DFT results

| Formula | Space group | Case | Theory | Remark | Surface energy σ [J/m²] |
|---|---|---|---|---|---|
| (111)-oriented calcium hexaboride surface | #221 | - | PBEsol | - | 2.13 |
| Ti3SnO8 | P2 | (021) surface | r2SCAN | - | 1.29 |
| Th3Ni3As4 | I-43d | (411) surface, no spin | r2SCAN | may be polar | 1.56 |
| (11-1)-oriented SnIrS surface | #14 | - | r2SCAN | - | 1.30 |
| (010)-oriented LaMg5Zn2 surface | #71 | - | r2SCAN | - | 0.93 |
| (110)-oriented La2Rh6P surface | #225 | - | r2SCAN | - | 1.56 |
| (011)-oriented HgAlI4 surface | #2 | - | r2SCAN+rVV10 | - | 0.18 |
| Zr8ON2 | C2/m | (111) surface | r2SCAN | - | 1.94 |
| (210)-oriented Rh3SnB surface | #127 | - | r2SCAN | - | 1.87 |
| CrNi3Sb4 | P-3m1 | (10-11) surface | r2SCAN | - | 0.85 |
| (11-1)-oriented CuSn2Sb3 surface | #9 | - | RPBE | - | 0.32 |
| (110)-oriented beta-tetraphosphorus pentasulfide surface | - | - | r2SCAN+rVV10 | - | 0.18 |
| (102)-oriented Fe11Si5 surface | #139 | - | r2SCAN | - | 1.90 |
| (010)-oriented FeZn2 surface | #63 | - | r2SCAN | - | 1.14 |
| (100)-oriented Na4Ge2Te5 surface | #2 | - | r2SCAN+rVV10 | - | 0.29 |
| (331)-oriented Co2AlSn surface | #225 | - | r2SCAN | - | 1.69 |
| (010)-oriented LiMgAlSe3 surface | #8 | - | r2SCAN | - | 0.46 |
| (310)-oriented BaCu2Al3 surface | #63 | - | r2SCAN+rVV10 | - | 1.17 |
| CaCrTi(PO4)3 | R3c | (01-12) surface | r2SCAN+U | - | 0.93 |
| Ag2CoO5 | C2/c | (20-1) surface | r2SCAN | - | 0.07 |
| Y2Zr3Si4 | P41212 | (113) surface | r2SCAN+rVV10 | - | 2.03 |
| (011)-oriented Sr8Cu3In4N5 surface | #71 | - | r2SCAN | - | 0.71 |
| (010)-oriented alpha-potassium tetrabromozincate surface | - | - | r2SCAN+rVV10 | - | 0.18 |
| (01-15)-oriented Ba3Y4O9 surface | #155 | - | r2SCAN+rVV10 | - | 1.20 |
| (105)-oriented ZrBe8Sn7As16 surface | #82 | - | r2SCAN | - | 0.88 |
| BaS | Pm-3m | (111) surface | r2SCAN+rVV10 | - | 0.69 |
| (101)-oriented lithium aluminum chloride surface | #112 | - | r2SCAN | - | 0.11 |
| (001)-oriented CaTm2Te4 surface | #10 | - | r2SCAN+rVV10 | - | 0.55 |
| (0001)-oriented aluminum monosulfide surface | #194 | - | r2SCAN+rVV10 | - | 0.12 |
| kotulskite (palladium monotelluride) | - | (10-10) face | r2SCAN | - | 0.47 |
| (310)-oriented Zr4Sb3 surface | #220 | - | r2SCAN | - | 1.17 |
| (02-21)-oriented Co2Ga3 surface | #164 | - | r2SCAN | - | 1.49 |